Relaxed structures from a DFT study of N on O's site at the perfect basal screw dislocation in ZnO (P63mc)

They can include metastable forms and reference structures, such as a clean host or a free molecule. Learned potentials proposed many of the starting structures, and made any amorphous part.

The defect in the dipole's cell (NO287Zn288, charge +1, net moment 1.7 μB), relaxed in r2SCAN:
576
Lattice="16.8602 -15.5683 1.6174 16.7856 15.5684 -1.618 0 0 12.941" pbc="T T T"
O 23.578 7.46 -0.682
Zn 10.487 8.084 -0.652
O 12.351 7.472 -0.467
Zn 21.721 8.104 -0.488
O 21.721 10.081 -0.472
Zn 12.354 10.684 -0.477
O 21.725 4.879 -0.388
Zn 12.362 5.495 -0.397
O 17.971 7.481 -0.39
Zn 16.102 8.098 -0.382
O 16.102 10.074 -0.386
Zn 17.971 10.698 -0.381
O 16.109 4.881 -0.305
Zn 17.975 5.507 -0.304
O 17.963 12.674 -0.302
Zn 16.093 13.29 -0.293
O 12.34 2.278 -0.187
Zn 21.704 2.913 -0.216
O 17.966 2.287 -0.14
Zn 16.099 2.909 -0.131
O 16.147 -0.303 0.126
Zn 18.012 0.321 0.115
O 21.817 -0.298 0.174
Zn 12.386 0.317 0.192
O 3.929 2.288 0.208
Zn 30.106 2.907 0.186
O 18.004 -2.894 0.3
Zn 16.133 -2.276 0.295
O 12.388 -2.905 0.38
Zn 21.754 -2.28 0.397
O 10.54 -0.301 0.411
Zn 23.636 0.377 0.397
O 26.319 2.259 0.379
Zn 7.713 2.865 0.46
O 23.615 -2.892 0.618
Zn 10.531 -2.265 0.579
O 7.713 4.844 0.589
Zn 26.376 5.485 0.614
O 10.526 -5.498 0.675
Zn 23.618 -4.874 0.658
O 27.349 -5.502 0.944
Zn 24.515 8.097 0.937
Zn 6.796 -4.853 0.963
O 6.789 -2.875 1.008
Zn 27.349 -2.27 1.042
O 24.537 4.851 1.026
Zn 9.549 5.473 1.007
O 9.545 7.455 0.967
O 20.777 7.484 1.128
O 13.296 10.067 1.138
Zn 20.778 10.701 1.147
O 29.204 -2.909 1.241
Zn 4.926 -2.27 1.223
O 27.36 -0.3 1.218
Zn 24.55 2.89 1.167
O 13.304 4.875 1.22
Zn 20.779 5.512 1.227
O 15.163 7.477 1.235
Zn 13.295 8.091 1.151
Zn 18.909 8.104 1.228
O 18.91 10.08 1.235
Zn 15.163 10.69 1.234
Zn 6.78 0.354 1.29
O 9.487 2.247 1.252
O 18.916 4.885 1.313
Zn 15.17 5.501 1.312
O 15.156 12.666 1.323
Zn 18.902 13.295 1.318
O 4.936 -0.296 1.434
Zn 29.211 0.315 1.435
O 20.763 2.276 1.401
Zn 13.29 2.906 1.432
O 32.956 -0.305 1.49
Zn 1.179 0.321 1.496
O 15.156 2.285 1.485
Zn 18.902 2.913 1.478
O 15.183 -13.287 1.747
O 18.965 -0.304 1.733
Zn 15.198 0.317 1.74
Zn 18.93 -12.653 1.753
O 13.336 -0.307 1.813
Zn 20.824 0.328 1.783
O 29.164 2.273 1.809
Zn 4.875 2.916 1.828
O 18.942 -10.68 1.918
Zn 15.2 -10.066 1.923
O 15.196 -2.899 1.913
Zn 18.94 -2.278 1.917
O 13.334 -10.696 2.016
Zn 20.808 -10.058 2.003
O 15.195 -8.092 2
Zn 18.94 -7.465 2.005
O 18.945 -5.488 2
Zn 15.197 -4.873 2.002
O 20.811 -2.893 2.014
Zn 13.326 -2.277 1.995
O 24.621 -0.289 2.012
Zn 9.55 0.334 2.019
Zn 27.318 2.902 1.997
O 20.808 -8.083 2.102
Zn 13.327 -7.471 2.086
O 13.331 -5.498 2.099
Zn 20.812 -4.874 2.088
O 6.707 2.255 2.051
O 9.574 -2.887 2.201
Zn 24.565 -2.266 2.235
O 27.327 4.859 2.232
Zn 6.76 5.474 2.211
O 9.582 -8.109 2.271
Zn 24.552 -7.483 2.299
O 24.558 -5.5 2.277
Zn 9.587 -4.864 2.291
O 7.733 -5.493 2.58
Zn 26.412 -4.874 2.567
Zn 7.743 -2.246 2.633
O 10.506 4.857 2.624
Zn 23.582 5.488 2.643
O 23.577 7.463 2.554
Zn 10.487 8.084 2.584
O 26.399 -2.894 2.657
Zn 21.718 8.104 2.748
O 3.984 -2.89 2.838
O 23.535 2.242 2.791
O 21.719 4.885 2.845
Zn 12.362 5.494 2.838
O 12.352 7.471 2.768
O 17.971 7.482 2.845
O 21.72 10.081 2.764
Zn 12.356 10.681 2.759
Zn 30.148 -2.285 2.862
O 7.792 -0.273 2.866
Zn 26.38 0.33 2.859
Zn 10.485 2.894 2.871
O 16.108 4.88 2.929
Zn 17.974 5.508 2.93
Zn 16.101 8.098 2.853
O 16.102 10.074 2.85
Zn 17.971 10.698 2.854
O 17.964 12.674 2.934
Zn 16.094 13.289 2.943
O 30.156 -0.313 3.045
O 12.34 2.278 3.048
Zn 21.703 2.915 3.018
O 2.123 -0.3 3.111
Zn 3.988 0.336 3.059
Zn 32.019 0.314 3.113
O 17.964 2.285 3.094
Zn 16.097 2.908 3.103
Zn 18.01 0.319 3.348
O 17.992 -13.281 3.369
Zn 16.127 -12.66 3.364
O 16.144 -0.304 3.359
O 21.765 -0.303 3.411
Zn 12.386 0.317 3.427
O 3.93 2.288 3.443
Zn 30.113 2.907 3.426
O 16.137 -10.688 3.54
Zn 18.004 -10.061 3.536
O 18.002 -2.896 3.535
Zn 16.131 -2.276 3.53
O 21.751 -10.679 3.62
Zn 12.399 -10.068 3.636
O 18.002 -8.086 3.623
Zn 16.132 -7.468 3.617
O 16.136 -5.493 3.621
Zn 18.003 -4.872 3.617
O 12.388 -2.905 3.615
Zn 21.747 -2.278 3.634
O 10.54 -0.301 3.646
Zn 23.603 0.35 3.585
O 26.312 2.241 3.604
O 12.387 -8.095 3.704
Zn 21.754 -7.474 3.72
O 21.756 -5.493 3.705
Zn 12.39 -4.878 3.715
Zn 7.713 2.865 3.695
Zn 10.531 -2.265 3.815
O 7.713 4.844 3.824
O 23.612 -8.112 3.917
Zn 10.523 -7.474 3.891
O 10.527 -5.498 3.911
Zn 23.616 -4.868 3.895
O 23.61 -2.886 3.853
Zn 26.372 5.482 3.851
O 27.351 -5.503 4.181
Zn 6.796 -4.854 4.199
O 6.788 -2.875 4.244
Zn 9.549 5.473 4.242
O 9.545 7.454 4.202
Zn 24.515 8.097 4.174
Zn 27.356 -2.276 4.283
O 24.536 4.842 4.259
Zn 24.536 2.868 4.385
O 20.775 7.486 4.364
Zn 13.295 8.09 4.386
O 13.296 10.066 4.375
Zn 20.777 10.7 4.383
O 29.211 -2.913 4.478
Zn 4.925 -2.271 4.459
O 27.367 -0.31 4.458
Zn 6.78 0.353 4.526
O 9.488 2.247 4.488
O 13.304 4.875 4.455
O 18.911 4.887 4.549
Zn 15.17 5.501 4.547
Zn 20.776 5.512 4.462
O 15.163 7.476 4.47
Zn 18.907 8.104 4.464
O 18.909 10.081 4.471
Zn 15.163 10.69 4.469
O 20.757 2.283 4.635
O 15.156 12.666 4.559
Zn 18.901 13.295 4.555
O 4.935 -0.296 4.67
O 32.96 -0.306 4.729
Zn 1.181 0.321 4.732
Zn 29.213 0.313 4.668
O 15.156 2.285 4.721
Zn 13.29 2.906 4.667
Zn 18.896 2.915 4.713
O 15.19 -13.286 4.984
Zn 18.931 -12.653 4.988
O 13.336 -0.307 5.048
O 18.948 -0.304 4.972
Zn 15.198 0.316 4.975
Zn 20.807 0.333 5.018
O 29.161 2.273 5.042
O 15.195 -2.899 5.149
Zn 4.875 2.916 5.064
O 18.943 -10.68 5.154
Zn 15.202 -10.065 5.159
Zn 20.809 -10.059 5.238
O 15.196 -8.091 5.236
Zn 18.94 -7.467 5.24
O 18.943 -5.49 5.235
Zn 15.197 -4.874 5.238
Zn 13.326 -2.277 5.23
Zn 18.937 -2.276 5.153
O 24.621 -0.284 5.219
Zn 27.308 2.894 5.223
O 13.336 -10.695 5.253
O 20.808 -8.084 5.338
Zn 13.328 -7.472 5.322
O 13.331 -5.498 5.335
Zn 20.811 -4.876 5.323
O 20.805 -2.898 5.25
Zn 9.55 0.334 5.254
O 6.707 2.254 5.286
O 9.574 -2.887 5.436
Zn 6.76 5.474 5.446
O 9.581 -8.111 5.506
Zn 24.552 -7.483 5.533
O 24.557 -5.501 5.511
Zn 9.587 -4.864 5.527
Zn 24.564 -2.257 5.464
O 27.326 4.853 5.466
O 7.733 -5.493 5.816
Zn 26.41 -4.874 5.802
O 23.577 7.458 5.789
Zn 10.487 8.084 5.819
O 26.395 -2.896 5.894
Zn 7.743 -2.246 5.868
O 10.506 4.857 5.86
Zn 23.584 5.48 5.874
O 23.531 2.249 6.022
O 12.352 7.471 6.004
Zn 21.72 8.101 5.983
O 21.72 10.079 5.999
Zn 12.354 10.682 5.993
O 3.983 -2.891 6.074
Zn 30.149 -2.284 6.098
O 7.792 -0.274 6.101
Zn 26.372 0.326 6.082
Zn 10.486 2.894 6.107
O 21.717 4.888 6.08
Zn 12.362 5.494 6.073
O 17.97 7.483 6.081
Zn 16.1 8.099 6.089
O 16.101 10.075 6.087
Zn 17.969 10.698 6.09
Zn 21.698 2.918 6.25
O 16.107 4.881 6.166
Zn 17.973 5.509 6.167
O 17.961 12.675 6.17
Zn 16.091 13.289 6.18
O 2.121 -0.3 6.35
O 30.157 -0.313 6.283
Zn 3.986 0.335 6.296
Zn 32.019 0.315 6.348
O 12.341 2.278 6.284
O 17.962 2.287 6.331
Zn 16.095 2.909 6.34
O 17.995 -13.281 6.605
Zn 16.131 -12.659 6.601
O 16.139 -0.304 6.597
O 21.757 -0.304 6.64
Zn 18.005 0.321 6.588
Zn 12.387 0.317 6.663
O 3.93 2.287 6.679
Zn 30.111 2.908 6.657
O 16.139 -10.688 6.776
Zn 18.005 -10.06 6.772
O 18.002 -2.896 6.773
Zn 16.13 -2.276 6.766
Zn 23.596 0.352 6.783
O 26.311 2.238 6.837
O 21.75 -10.679 6.856
Zn 12.396 -10.07 6.87
O 12.386 -8.097 6.939
O 18.003 -8.086 6.859
Zn 16.133 -7.468 6.853
O 16.136 -5.493 6.857
O 21.755 -5.494 6.941
Zn 18.004 -4.871 6.852
O 12.389 -2.906 6.851
Zn 21.746 -2.277 6.864
O 10.541 -0.301 6.881
Zn 7.713 2.865 6.93
Zn 21.754 -7.474 6.955
Zn 12.39 -4.879 6.951
Zn 10.522 -7.475 7.125
O 10.527 -5.498 7.146
Zn 23.616 -4.866 7.127
O 23.607 -2.886 7.085
Zn 10.532 -2.265 7.05
O 7.713 4.843 7.059
Zn 26.371 5.48 7.082
O 23.612 -8.112 7.152
O 27.35 -5.504 7.417
Zn 6.796 -4.855 7.435
O 9.544 7.455 7.438
Zn 24.514 8.094 7.408
O 6.789 -2.876 7.479
Zn 27.352 -2.273 7.515
O 24.536 4.841 7.495
Zn 9.549 5.473 7.477
Zn 24.534 2.866 7.614
O 20.776 7.486 7.6
Zn 13.294 8.092 7.622
O 13.294 10.069 7.611
Zn 20.778 10.698 7.618
O 29.208 -2.911 7.713
Zn 4.926 -2.271 7.694
O 27.364 -0.307 7.692
O 9.488 2.247 7.723
O 13.304 4.875 7.691
Zn 20.777 5.513 7.698
O 15.162 7.477 7.706
Zn 18.908 8.104 7.699
O 18.909 10.08 7.706
Zn 15.161 10.692 7.705
Zn 6.78 0.353 7.761
O 18.912 4.888 7.785
Zn 15.17 5.501 7.784
O 15.149 12.669 7.796
Zn 18.902 13.294 7.789
O 4.936 -0.297 7.905
Zn 29.209 0.316 7.898
O 20.757 2.285 7.87
Zn 13.29 2.906 7.904
Zn 18.897 2.916 7.948
O 32.95 -0.305 7.97
Zn 1.175 0.32 7.97
O 15.156 2.285 7.958
O 15.188 -13.285 8.219
Zn 18.931 -12.653 8.225
O 18.95 -0.303 8.209
Zn 15.199 0.317 8.214
Zn 20.811 0.335 8.249
O 13.337 -0.307 8.285
O 29.161 2.274 8.275
Zn 4.875 2.916 8.299
O 18.943 -10.68 8.39
Zn 15.202 -10.066 8.394
O 15.196 -2.899 8.386
Zn 18.94 -2.275 8.387
O 24.615 -0.283 8.418
Zn 27.31 2.901 8.447
O 13.336 -10.694 8.488
Zn 20.809 -10.058 8.474
O 15.196 -8.091 8.471
Zn 18.94 -7.466 8.476
O 18.945 -5.489 8.471
Zn 15.197 -4.874 8.474
O 20.809 -2.896 8.488
Zn 13.326 -2.277 8.466
Zn 9.55 0.334 8.489
O 6.707 2.254 8.522
O 20.809 -8.082 8.574
Zn 13.328 -7.473 8.557
O 13.332 -5.499 8.57
Zn 20.813 -4.874 8.557
O 9.581 -8.112 8.741
O 24.554 -5.499 8.747
O 9.574 -2.889 8.672
Zn 24.56 -2.252 8.693
O 27.326 4.858 8.7
Zn 6.759 5.474 8.68
Zn 24.552 -7.482 8.768
Zn 9.586 -4.865 8.762
Zn 26.408 -4.873 9.035
O 23.578 7.455 9.025
O 7.733 -5.495 9.051
O 26.39 -2.893 9.127
Zn 7.743 -2.246 9.103
O 10.506 4.857 9.095
Zn 23.587 5.476 9.11
Zn 10.486 8.085 9.053
O 12.351 7.472 9.239
Zn 21.721 8.1 9.219
O 21.721 10.078 9.234
Zn 12.352 10.684 9.229
O 3.983 -2.892 9.309
Zn 30.141 -2.284 9.335
O 7.792 -0.274 9.336
Zn 26.362 0.345 9.295
O 23.533 2.247 9.256
Zn 10.485 2.894 9.342
O 21.718 4.886 9.316
Zn 12.362 5.496 9.308
O 17.971 7.483 9.317
Zn 16.101 8.099 9.324
O 16.101 10.076 9.321
Zn 17.97 10.698 9.325
O 16.109 4.881 9.401
Zn 17.975 5.508 9.404
O 17.961 12.674 9.405
Zn 16.092 13.289 9.414
O 30.131 -0.311 9.529
Zn 3.986 0.335 9.53
O 12.34 2.278 9.519
Zn 21.702 2.916 9.483
O 2.122 -0.301 9.583
Zn 32.003 0.312 9.587
O 17.966 2.286 9.569
Zn 16.099 2.909 9.576
O 17.992 -13.282 9.841
Zn 16.127 -12.661 9.838
O 16.146 -0.303 9.834
Zn 18.013 0.32 9.828
O 21.769 -0.3 9.866
Zn 12.386 0.317 9.898
O 3.929 2.287 9.914
Zn 30.105 2.905 9.895
O 16.138 -10.689 10.013
Zn 18.004 -10.06 10.008
O 18.004 -2.893 10.009
Zn 16.132 -2.275 10.001
Zn 23.62 0.346 10.011
O 21.75 -10.679 10.091
Zn 12.397 -10.069 10.106
O 18.003 -8.085 10.095
Zn 16.133 -7.468 10.088
O 16.138 -5.492 10.093
Zn 18.004 -4.869 10.087
O 12.388 -2.906 10.086
Zn 21.755 -2.273 10.096
O 10.541 -0.301 10.117
O 26.318 2.245 10.066
O 12.386 -8.096 10.175
Zn 21.754 -7.471 10.19
O 21.759 -5.489 10.177
Zn 12.39 -4.879 10.185
Zn 7.713 2.866 10.166
O 23.618 -2.885 10.329
Zn 10.531 -2.265 10.285
O 7.713 4.845 10.295
Zn 26.368 5.478 10.317
O 23.611 -8.112 10.386
Zn 10.521 -7.477 10.36
O 10.527 -5.5 10.382
Zn 23.62 -4.864 10.365
Zn 24.515 8.097 10.641
O 27.347 -5.501 10.652
Zn 6.795 -4.854 10.669
O 6.789 -2.876 10.714
O 24.535 4.828 10.733
Zn 9.55 5.472 10.712
O 9.545 7.454 10.673
Zn 27.338 -2.284 10.753
Zn 24.537 2.851 10.85
O 20.777 7.483 10.836
O 13.294 10.069 10.844
Zn 4.926 -2.271 10.929
O 27.314 -0.309 10.941
O 13.304 4.876 10.926
Zn 20.78 5.511 10.935
O 15.162 7.477 10.941
Zn 13.294 8.092 10.856
Zn 18.909 8.103 10.935
O 18.91 10.08 10.941
Zn 15.162 10.69 10.94
Zn 20.778 10.7 10.852
O 29.196 -2.906 10.95
Zn 6.78 0.354 10.996
O 9.487 2.247 10.958
O 18.916 4.885 11.021
Zn 15.17 5.502 11.018
O 15.153 12.667 11.029
Zn 18.902 13.295 11.024
O 4.936 -0.296 11.14
Zn 29.183 0.311 11.144
O 20.769 2.281 11.11
Zn 13.29 2.907 11.138
O 32.953 -0.306 11.199
Zn 1.176 0.32 11.203
O 15.156 2.286 11.192
Zn 18.906 2.913 11.184
O 18.971 -0.3 11.447
Zn 15.198 0.317 11.448
O 15.182 -13.288 11.455
Zn 18.93 -12.653 11.46
O 13.337 -0.307 11.52
Zn 20.835 0.329 11.486
O 29.151 2.268 11.513
Zn 4.875 2.917 11.534
O 18.943 -10.68 11.625
Zn 15.2 -10.066 11.629
O 15.196 -2.899 11.62
Zn 18.944 -2.274 11.623
O 13.334 -10.697 11.724
Zn 20.809 -10.057 11.709
O 15.195 -8.092 11.706
Zn 18.941 -7.464 11.711
O 18.947 -5.487 11.706
Zn 15.197 -4.873 11.708
O 20.816 -2.888 11.721
Zn 13.326 -2.277 11.701
N 24.625 -0.25 11.651
Zn 9.55 0.334 11.724
Zn 27.303 2.904 11.685
O 20.809 -8.082 11.808
Zn 13.328 -7.472 11.791
O 13.332 -5.498 11.805
Zn 20.814 -4.869 11.793
O 6.707 2.255 11.757
O 9.574 -2.887 11.907
O 27.325 4.858 11.935
Zn 6.759 5.475 11.917
O 9.58 -8.114 11.976
Zn 24.551 -7.488 12.002
O 24.554 -5.506 11.981
Zn 9.587 -4.863 11.996
Zn 24.551 -2.22 11.955
O 7.733 -5.494 12.286
Zn 26.405 -4.878 12.273
Zn 7.743 -2.246 12.338
O 10.506 4.857 12.33
Zn 23.588 5.485 12.341
O 26.377 -2.899 12.368
O 3.984 -2.891 12.543
O 23.544 2.23 12.524
Zn 30.146 -2.285 12.569
O 7.792 -0.273 12.571
Zn 26.348 0.352 12.586
Zn 10.485 2.894 12.577
O 30.143 -0.312 12.748
O 2.122 -0.3 12.816
Zn 3.987 0.336 12.765
Zn 32.01 0.314 12.817
O 17.991 -13.281 13.075
Zn 16.126 -12.66 13.071
O 16.137 -10.689 13.247
Zn 18.003 -10.06 13.242
O 21.75 -10.678 13.326
Zn 12.396 -10.067 13.34
O 18.003 -8.085 13.329
Zn 16.132 -7.468 13.323
O 16.137 -5.493 13.327
Zn 18.004 -4.87 13.322
O 12.386 -8.095 13.409
Zn 21.753 -7.472 13.425
O 21.756 -5.491 13.411
Zn 12.39 -4.878 13.421
O 23.611 -8.111 13.623
Zn 10.521 -7.475 13.594
